DFT results

the NaSrSb(100) surface in Pnma, #62 was studied in DFT-r2SCAN, where its surface energy per unit area equals 0.60 J/m2. The (101) surface of Zr3Si in P42/n was studied in DFT-r2SCAN, where its surface energy per unit area equals 1.85 J/m2.